PET-OMat-S+D3(BJ) (machine-learned potential) run on Ba3Ti2ZrO9 in Cmmm, -2.4% biaxial strain in the (001) plane finished: energy difference ΔE with respect to the unstrained lattice = 17.53 meV atom⁻¹, average in-plane stress (σxx + σyy)/2 (tensile > 0) = -9.110 GPa
LDA run on SiGe2N4 in P21/m, +0.5% biaxial strain in the (001) plane finished: energy difference ΔE with respect to the unstrained lattice = 0.695 meV atom⁻¹, average in-plane stress (σxx + σyy)/2 (tensile > 0) = 1.991 GPa